Computed values

ordered CdS0.25Se0.75 in R3m, rhombohedral (+1% biaxial strain in the (0001) plane) was studied in DFT-PBEsol, where its theoretical VBM–CBM gap equals 0.53 eV.